First-principles data

Crystal  Space group  System  Method  Result
InAlSe2Te  Cm  -1.6% isotropic strain within the (001) plane  r²SCAN+rVV10  density of states within about 0.2 eV of the Fermi energy 0.071 states/eV per atom; strain energy per atom 5.398 meV/atom; ⟨σ_∥⟩ (tension positive) -2.103 GPa
Na2MgZnAs2  P-4m2  -  PBEsol  volume 21.5 Å³ per atom
PNO  I212121  -1% biaxial strain in the (010) plane  r²SCAN  strain energy per atom 2.097 meV/atom; ⟨σ_∥⟩ (tension positive) -2.113 GPa
In2GaAlP4  Pmm2  -  r²SCAN  ΔE_f -0.48 eV/atom
Ga2SbN2As  P3m1  keeping the Ga2AlN2As lattice  LDA  density of states within about 0.2 eV of the Fermi energy 0.309 states/eV per atom
Ga4Bi2AsSb  P3m1  -  PBEsol  elastic constant C44 21.25 GPa; ν (Hill average) 0.280; longitudinal wave velocity of the polycrystalline aggregate 3.547 km s⁻¹; transverse wave speed c_T in a polycrystalline solid 1.960 km s⁻¹; Debye temperature from elastic constants 212.7 K
LiAgIn2  Fm-3m  -  r²SCAN  min. optical phonon freq. at Γ (imag. as negative) 95.61 cm-1
NbMo5PtIr  Pmm2  -  PET-MAD-S 1.6 (machine-learned potential)  volume 15.7 Å³ per atom